Simulation summary

- CdY4As4S (No. 160), +2% uniaxial strain along [0001], other dimensions held: PBE calculated band-gap energy 1.07 eV
- W2NbTaC4 (No. 10), -0.5% biaxial strain in the (100) plane: r2SCAN calculated band-gap energy 0.00 eV
- sapphire (Al2O3): RPBE calculated band-gap energy 5.71 eV; vs expt.: band gap 8.8 eV (α, direct)
- HfO2 (No. 137): GW (G0W0 from PBE) calculated band-gap energy 6.16 eV; vs expt.: HfO2 (phase not stated): band gap 5.78 eV
- PVO4 (Cmmm), on the lattice of PNbO4: LDA calculated band-gap energy 0.00 eV
- RuRb3F6 (No. 139): PBE+U calculated band-gap energy 0.22 eV
- ReSeTe (No. 187): PBEsol calculated band-gap energy 0.00 eV
- NbScP2Br2 (No. 6): GW (G0W0 from PBE) calculated band-gap energy 1.25 eV
- TiVO4 (Pmn21): HSE06 calculated band-gap energy 2.37 eV
- SnPdAg2 (No. 6), on the lattice of Ag2NiSn: PBE calculated band-gap energy 0.00 eV
- HfSiO4 (No. 46), -1% uniaxial strain along [100]: HSE06@PBE calculated band-gap energy 6.05 eV; vs expt.: unstrained HfSiO4 (amorphous): band gap 6.0 eV
- HfSi2N4 (No. 74): PBE0@PBE calculated band-gap energy 2.58 eV